Calculated properties

When O segregant at the Σ3 (111)[1-10] STGB in bcc Mo (one solute per 0.69 nm² of GB, occupying the Mo site that is most compressed) is calculated with DFT-r2SCAN (remark: this method missed its lab check; the solute relaxes over 1 Å off that site), the energy change on moving the solute from an interstitial site in bulk Mo to the segregation site is -2.02 eV. We ran r2SCAN+rVV10 on an unsupported (001) thin film of brookite-phase TiO2 with 6 cation layers (hkl in the 9.2 × 5.4 × 5.1 Å cell setting, 5 H2O/50 Å² adsorbed on each face) (remark: not checked against measurements; some molecules are loosely bound and turn easily; sensitive to the arrangement of H) and found that its vertical distance from cation layer 1 to cation layer 2, counted from the face where the vacuum level is higher is 2.551 Å, its vertical distance from cation layer 2 to cation layer 3, counted from the face where the vacuum level is higher is 2.562 Å, its vertical distance from cation layer 3 to cation layer 4, counted from the face where the vacuum level is higher is 2.555 Å, its vertical distance from cation layer 4 to cation layer 5, counted from the face where the vacuum level is higher is 2.574 Å and its vertical distance from cation layer 5 to cation layer 6, counted from the face where the vacuum level is higher is 2.547 Å.